Calculated properties

AlCu<sub>2</sub>Ca (space group P6<sub>3</sub>/mmc), compare: mixture | DFT-PBEsol | volume in PBEsol 18.77 Å³ per atom | formation energy in PBEsol -0.244 eV per atom
NiCoFe<sub>2</sub> (space group Fm-3m), compare: mixture | DFT-PBEsol | volume in PBEsol 11.02 Å³ per atom | formation energy in PBEsol 0.072 eV per atom | largest moment on an atom in PBEsol 2.70 μB
Cr<sub>2</sub>SiO<sub>5</sub> (space group I4<sub>1</sub>/amd), compare: mixture | DFT-PBEsol | volume in PBEsol 10.66 Å³ per atom | formation energy in PBEsol -2.294 eV per atom | largest moment on an atom in PBEsol 2.23 μB
Tl<sub>5</sub>CdZrLu (space group P4/mmm), compare: mixture | DFT-PBEsol | volume in PBEsol 23.54 Å³ per atom | formation energy in PBEsol -0.130 eV per atom
Ti<sub>2</sub>Mg<sub>3</sub>LiB<sub>12</sub> (space group P6mm), compare: mixture | DFT-PBEsol | volume in PBEsol 9.02 Å³ per atom | formation energy in PBEsol -0.430 eV per atom
Bi<sub>2</sub>Pb<sub>4</sub>Te (space group R-3m), compare: mixture | DFT-PBEsol | volume in PBEsol 33.44 Å³ per atom | formation energy in PBEsol -0.037 eV per atom